## orthorhombic ZrAgHg (space group Pnma)
r2SCAN results
shear modulus: 37 GPa
Young's modulus E: 98 GPa

## (100) triclinic Be<sub>8</sub>Ge<sub>8</sub>P<sub>15</sub>N surface (space group P1)
r2SCAN results
specific surface energy: 1.10 J/m2